[r²SCAN+D4] tetragonal CdMoO6Te [P-421m]: unit-cell parameter a = 5.275 angstrom, c-axis lattice parameter = 9.053 angstrom; vs experiment: a = 5.286 Å (tetragonal)
[GGA-PBE] tetragonal Lu-Ag compound LuAg2 [I4/mmm]: c-axis lattice parameter = 9.183 angstrom; vs experiment: a = 3.628, c = 9.113 Å (MoSi2 type)